{"compound": "α-cristobalite SiO2(101) with 4.9 single silanols per nm²", "system": "etch step (*O)3Si(OH) + H2O(g) → (*O)2Si(OH)2 + *OH (H2O breaking the Si-O back bond, with a neighbouring group of the surface as the proton's relay), 1.63 nm² cell", "method": "transition-state theory on HSE06-D3(BJ)//r2SCAN+rVV10 with a CCSD(T) cluster correction", "remark": "r2SCAN+rVV10 missed its lab check on barriers; a higher saddle may lie on the way; a lower path may exist", "common logarithm of the rate in s⁻¹ per empty site for crossing the barrier from the gas at 1 Torr and 25 °C": -30.7, "common logarithm of the rate in s⁻¹ per empty site for crossing the barrier from the gas at 1 Torr and 250 °C": -17.0, "common logarithm of the rate in s⁻¹ per empty site for crossing the barrier from the gas at 1 Torr and 600 °C": -9.7, "log10(k/s⁻¹) for barrier crossing from the adsorbed state at 25 °C": -30.2, "log10(k/s⁻¹) for barrier crossing from the adsorbed state at 250 °C": -12.2, "log10(k/s⁻¹) for barrier crossing from the adsorbed state at 600 °C": -2.6}